Computed values

[rVV10] ErSeI (space group Pmmn, No. 59) (remark: not the ground state): net magnetic moment μ = 0.97 μB/atom
[SevenNet-0 (machine-learned potential)] Ti-Cr-Ir compound TiCrIr6 (space group P-6m2, No. 187): mean atomic volume = 14.3 A^3/atom
[r2SCAN meta-GGA] In2ScSiSe2 (space group C2/c, No. 15), at 1 GPa: mean atomic volume = 23.1 A^3/atom
[SCAN+rVV10] Pt-Au-Zn compound Pt3AuZn4 (space group P4/mmm, No. 123), +1.5% uniaxial strain along [100]: DOS near E_F (about ±0.2 eV) = 0.229 states/eV per atom
[mBEEF] Ti3Au5 (space group P4/mmm): DOS near E_F (about ±0.2 eV) = 0.591 states/eV per atom, spin polarization ratio near the Fermi energy = 29.01 %, maximum site-projected spin moment = 0.809 μ_B
[r²SCAN+rVV10] titanium zirconium tin sulfide TiZrSnS6 (space group R3, No. 146): mean atomic volume = 21.9 A^3/atom
[r2SCAN meta-GGA] Ga3InSb3As (space group R3m, No. 160), -2% uniaxial strain along [11-20]: a-axis lattice constant = 4.334 angstrom, length of lattice vector c = 42.54 angstrom, density = 5.576 g/cc, average nearest-neighbor distance = 2.592 angstrom, shortest Ga–X distance (X in the first shell) = 2.455 angstrom, distance from gallium to the furthest atom in its first coordination sphere = 2.654 angstrom
[DFT (PBEsol)] Ni3Zn (space group I4/mmm): mean atomic volume = 10.9 A^3/atom